Simulation summary

| Compound | Symmetry | Method | Electronic permittivity by r2SCAN |
|---|---|---|---|
| tetragonal Cd1 Ge2 Hg2 Mg1 P8 Si2 | P-4 | r2SCAN | 10.84 |
| monoclinic F4 O4 Sn3 | C2/c | r2SCAN | 3.11 |
| tetragonal Be1 S2 Zn1 | I-42d | r2SCAN | 5.23 |
| trigonal Al1 In1 O6 Te1 | P312 | r2SCAN | 3.74 |
| Ba2Sr4Hf3O10S2 | Cmce | r2SCAN | 4.13 |
| orthorhombic Ba1 Cu1 S3 Sc1 | Cmcm | r2SCAN | 6.87 |
| rhombohedral Cd3 La1 P1 Se3 | R3m | r2SCAN | 7.43 |
| rhombohedral Li2 Sn2 Sr1 Te4 | R-3m | r2SCAN | 9.95 |